| Compound | Symmetry | Functional | Result |
|---|---|---|---|
| MgFe6As4 | P-6m2 | PBEsol+DMFT | maximum dynamically screened moment of a d shell in the paramagnetic state 0.788 μB; highest instantaneous on-site magnetic moment of the d electrons 1.881 μB; effective mass enhancement 1.856 |
| Hf2CSb | #194 | optPBE-vdW | D(E) averaged from about 0.2 eV below to about 0.2 eV above E_F 0.476 states/eV per atom |